{"formula": "HfPdCu", "sg": "I4mm", "xc": "r²SCAN", "Debye characteristic temperature from elastic data [K]": 301.5}
{"formula": "Mg2SiS4", "sg": "P-3m1", "xc": "GGA-PBEsol", "Debye characteristic temperature from elastic data [K]": 410.2}
{"formula": "ordered In0.8Ga0.2P0.8Sb0.2", "sg": "Imm2", "xc": "GGA-PBEsol", "Debye characteristic temperature from elastic data [K]": 274.4}
{"formula": "Ti2ScN", "sg": "R-3m", "xc": "GGA-PBEsol", "Debye characteristic temperature from elastic data [K]": 498.0}
{"formula": "ZrGeO4", "sg": "I41/amd", "xc": "GGA-PBEsol", "Debye characteristic temperature from elastic data [K]": 581.3}
{"formula": "MgVRh2", "sg": "Fm-3m", "xc": "r²SCAN", "Debye characteristic temperature from elastic data [K]": 280.0}
{"formula": "Ru3Ga2B2", "sg": "Cmmm", "xc": "GGA-PBEsol", "Debye characteristic temperature from elastic data [K]": 377.0}
{"formula": "Nb2PdS4", "sg": "C2/m", "xc": "GGA-PBEsol", "Debye characteristic temperature from elastic data [K]": 358.9}
{"formula": "LuSb2O4Cl", "sg": "P4/mmm", "xc": "r²SCAN", "Debye characteristic temperature from elastic data [K]": 351.1}
{"formula": "Pd2AsTe", "sg": "P-6m2", "xc": "GGA-PBEsol", "Debye characteristic temperature from elastic data [K]": 199.4}
{"formula": "Ni3Cu3Ga2", "sg": "Pmmm", "xc": "HSE", "Debye characteristic temperature from elastic data [K]": 409.9}
{"formula": "PtCoAl", "sg": "P-62m", "xc": "MACE-MPA-0 (machine-learned potential)", "Debye characteristic temperature from elastic data [K]": 272.2}
{"formula": "LuSbO3", "sg": "R3m", "xc": "HSE", "Debye characteristic temperature from elastic data [K]": 268.9}
{"formula": "B3P2As", "sg": "Pmm2", "xc": "PET-OMat-S (machine-learned potential)", "Debye characteristic temperature from elastic data [K]": 849.7}
{"formula": "BaZnGe2O6", "sg": "R-3", "case": "on the lattice of SrZnGe2O6", "xc": "HSE", "Debye characteristic temperature from elastic data [K]": 455.8}
{"formula": "Pt16BiSb", "sg": "C2/m", "xc": "r²SCAN", "Debye characteristic temperature from elastic data [K]": 196.8}